Ti3IrAl2C (Fd-3m, #227), 193Ir nuclear gamma resonance (NGR) spectrum by r2SCAN => δ(Ir) relative to metallic Ir 1.19 mm/s
RuZn8 (I4/mmm, #139), 99Ru nuclear gamma resonance (NGR) spectrum by r2SCAN => δ(Ru) relative to metallic Ru -0.66 mm/s, nuclear quadrupole coupling constant of ruthenium 0.47 mm/s, V_zz(Ru) 6.01 ×10²¹ V/m², EFG asymmetry parameter η at the Ru site 0.00
CaLaAuGa (F-43m, #216) by r2SCAN => plasma frequency 4.81 eV, Fermi velocity v_F (rms) 5.66 ×10⁵ m/s, figure of merit ρ_0λ 13.4 ×10⁻¹⁶ Ω m²
Rb(H2)(SeH) (Pmc2_1, #26) by r²SCAN+rVV10 => formation energy relative to the convex hull 42 meV per atom, E_coh per atom 2.57 eV atom⁻¹, mass density 2.57 g cm⁻³
YbNi4Ga (Cmmm, #65) by r2SCAN (remark: One compound that might be among its lowest competing phases, Yb2Ni5Ga5 (structure by analogy, space group Pm, with 36 atoms in its primitive cell), went uncalculated, so the energy above the hull may be too low) => formation energy relative to the convex hull 0.0 meV per atom
Fe2Rh5Ir5 (P-1, #2) by r2SCAN => per-atom electron population of the occupied Fe(3d) states 6.5, Fe 3d-band center vs. E_F (occupied states) -3.62 eV, per-atom electron population of the occupied Rh(4d) states 8.2, Rh 4d-band center vs. E_F (occupied states) -3.20 eV, per-atom electron population of the occupied Ir(5d) states 7.9, Ir 5d-band center vs. E_F (occupied states) -3.68 eV
Ti2I3Br3 (P-62m, #189) by r²SCAN+U+rVV10 => highest spin moment in any atom-centred sphere 0.83 Bohr magnetons, stabilization energy of the best altermagnetic state over the best competing magnetic state -0.4 meV per magnetic atom
CaSiP2 (P4_12_12, #92) by r²SCAN shifted to the HSE06 gap => theoretical offset of the absorption onset above the band gap 0.59 eV, direct absorption onset at α = 10 μm⁻¹ 2.91 eV, absorption coefficient at 589 nm from direct transitions 0.26 per μm, ideal PCE at 0.5 μm absorber thickness (direct transitions only) 13.2 %